Computed values

HSE03 gives Zr4CoCu3 (space group Pmm2, no. 25) a density of electronic states g(E) within roughly 0.4 eV on either side of the Fermi level of 0.811 states/eV per atom.
r²SCAN+rVV10 gives In substituting for Co in fluorite-type CoSi2 (space group Fm-3m) (1 in 16) a density of electronic states g(E) within roughly 0.4 eV on either side of the Fermi level of 0.287 states/eV per atom.
DFT-HSE06 gives Ti substituting for W (next to 12 V and 2 W) in V13W3 (space group Amm2) (1 in 6) (remark: doubtful: it includes the strain energy of another functional's geometry) a ΔE_sub of 0.50 eV.
PBEsol+DMFT gives a Ni5As2(010) slab (space group Ibam, no. 72) (11.2 Å film) a largest paramagnetic-state d-shell local moment at long times of 0.260 Bohr magnetons, a maximum equal-time d-shell moment of 1.002 Bohr magnetons and a quasiparticle mass enhancement factor m*/m_b of 1.563.
DFT-r2SCAN gives neutral oxygen at an interstitial site (O_{i}) in Sc4As3Se (space group Pm-3m, no. 221) (32-atom cell, from the pure elements) an E_f of -2.23 eV.
MACE-MPA-0 (machine-learned potential) gives MgZn2HgSeTe3 (space group Pm, no. 6) a S-wave velocity of the polycrystalline material of 1.750 km s⁻¹ and an elastic-constant Debye temperature T_D of 185.8 K.
DFT-PBEsol gives an Ag5Al3(100) slab (space group C2/m, no. 12) (9.2 Å film) a work function Φ of 4.39 eV.
PBEsol+DMFT gives a (100) film of Rh4Ni5 (about 8 Å thick ({110} on the underlying cubic axes), with Pt for the outermost Ni) a calculated band-gap energy of 0.00 eV.
HSE12 gives substitutional niobium on the titanium site (Nb_{Ti}) (site 2 of 3) in Ti5Cu3 (space group P4/mmm, no. 123) (1 in 20) (remark: doubtful: the cell isn't fully relaxed) a density of electronic states g(E) within roughly 0.4 eV on either side of the Fermi level of 0.470 states/eV per atom.
DFT-HSE06 gives substitutional tantalum on the vanadium site (Ta_{V}) in MgV2O4 (space group I41/amd, no. 141) (1 in 8) (remark: doubtful: it includes the strain energy of another functional's geometry) a ΔE_sub of 0.77 eV.
rVV10 gives Bi2STeI2 (space group Pm, no. 6) a G_VRH of 9.38 GPa, a Hill-averaged Young's modulus of 24.39 GPa and a ν_VRH of 0.300.
DFT-HSE06 gives substitutional bismuth on the tin site (Bi_{Sn}) in Ni6SnSe2 (space group Cm, no. 8) (1 in 4) a density of electronic states g(E) within roughly 0.4 eV on either side of the Fermi level of 0.411 states/eV per atom.
r²SCAN+SOC predicts that substitutional lanthanum on the scandium site (La_{Sc}) in ScIrAu2 (space group P4/mmm, no. 123) (1 in 8) (remark: doubtful: it includes the strain energy of another functional's geometry) has a ΔE_sub of 1.31 eV.
DFT-HSE06 gives ZrTi2MoZn2 (space group Cmmm, no. 65) a longitudinal wave speed c_L in a polycrystal of 5.269 km s⁻¹, a S-wave velocity of the polycrystalline material of 2.721 km s⁻¹ and an elastic-constant Debye temperature T_D of 355.0 K.
DFT-HSE06 predicts that a Pt3S2Se2Te2(110) slab (space group C2/m, no. 12) (11.0 Å film) has a work function Φ of 5.41 eV.
PBEsol+U gives an InMnVF6(11-20) slab (space group P312, no. 149) (5.5 Å film) an ionization energy of 5.36 eV.